Computed values

compound; system; functional; remark; biaxial strain of the CuBiP2S6 layer [%]; magnitude of the electrostatic potential step across a lone CuBiP2S6 layer on this lattice [V]; biaxial strain of the MoS2 layer [%]
monolayer MoS2 on a polar monolayer of CuBiP2S6; 2×2 on 1×1 cells, the polar layer strained to fit; r2SCAN+rVV10; not checked against measurements; 1.48; 0.278; 0.00